Calculated properties

tetragonal HfMg3N6O3Ti5 [I4mm, #107] by r²SCAN → net magnetization 0.00 μB/atom
Co3SiW2 Laves phase by PBEsol → net magnetization 0.00 μB/atom
monoclinic O2Se [P21, #4] by r²SCAN+rVV10 → net magnetization 0.00 μB/atom
Co4Ge [R-3m] by r²SCAN → net magnetization 1.30 μB/atom
orthorhombic AsCo3Ga2Ta2W [C222, #21] by r²SCAN → net magnetization 0.00 μB/atom
monoclinic AgCaHg2O6SrY [P21/m, #11] by r²SCAN+rVV10 → net magnetization 0.00 μB/atom
GeH6C2P2O6 [P63] by r²SCAN+rVV10 → net magnetization 0.00 μB/atom
tetragonal GeMnO3 [I41/a, #88] by HSE06 (remark: the magnetic order is undecided) → net magnetization 0.00 μB/atom
Zn3BeS4 [Pmn21] by r²SCAN+rVV10 → net magnetization 0.00 μB/atom
cubic O7Po2Y2 [Fd-3m, #227] by r²SCAN → net magnetization 0.00 μB/atom
tetragonal Te5Th4 [I4/m, #87] by r²SCAN → net magnetization 0.00 μB/atom
trigonal Li3Lu3Pd4Te14 [P3m1, #156] by r²SCAN+rVV10 → net magnetization 0.00 μB/atom
monoclinic Sb4TiV [P2/m, #10] by r²SCAN (remark: the magnetic order is undecided) → net magnetization 0.65 μB/atom
Ca2Mg2Ta2O9 [P-3c1] by HSE06 → net magnetization 0.00 μB/atom
orthorhombic CaLu2O4 [Pnma, #62] by r²SCAN → net magnetization 0.00 μB/atom
monoclinic O5TaV [P21/c, #14] by r²SCAN+U+rVV10 → net magnetization 0.00 μB/atom